- TaW₃GeSi₇ (P4mm, no. 99): rev-vdW-DF2 electronic DOS in a window of about ±0.4 eV centered on the Fermi energy 0.236 states/eV per atom
- Na₂RhF₆ (P-31m, no. 162), neutral interstitial H, periodic cell with 27 atoms: DFT-r2SCAN maximum site-projected spin moment 0.613 Bohr magnetons
- KCrO₂ (C2/m, no. 12), substitutional Pt on the Cr site, site fraction 1/8: TASK maximum site-projected spin moment 3.083 Bohr magnetons
- Ru4PdSi5 (P4/mmm), (110) surface, 6.2 Å film: optB88-vdW (remark: doubtful: it includes the strain energy of another functional's geometry) surface energy σ 1.40 J/m²
- Ag₆InSb (I4/mmm, no. 139): DFT-PBEsol electronic DOS in a window of about ±0.4 eV centered on the Fermi energy 0.263 states/eV per atom
- BaLa₂Pt(11-20) (R-3m, no. 166), 6.3 Å thick film: PET-MAD-S 1.6 (machine-learned potential) surface energy σ 0.73 J/m²
- Ni₇In₃ (C2/m, no. 12): DFT-r2SCAN electronic DOS in a window of about ±0.2 eV centered on the Fermi energy 0.756 states/eV per atom
- MoNbAs3 (C2/m): DFT-r2SCAN electronic DOS in a window of about ±0.4 eV centered on the Fermi energy 0.446 states/eV per atom
- Cs₂PuO₂Cl₄(001) (C2/m, no. 12), 5.9 Å thick film: DFT-PBEsol magnetic moment 0.22 μ_B/atom
- TiRh4Zn2Ga (P4/mmm): DFT-HSE06 electronic DOS in a window of about ±0.4 eV centered on the Fermi energy 0.187 states/eV per atom
- Ta₂NbMo₈(001) (C2/m, no. 12), 6.8 Å thick film: DFT-r2SCAN surface energy σ 3.46 J/m²
- RuPtNi₃Al₅ (P4mm, no. 99), substitutional Zn on the Al site (site 2 of 5), site fraction 1/20: SevenNet-l3i5 (machine-learned potential) ΔE_sub 0.72 eV